First-principles data

| formula | space group | method | formation energy [eV per atom] |
|---|---|---|---|
| ZrTa₂Si₃ | P-3m1 | DFT-PBEsol | -0.31 |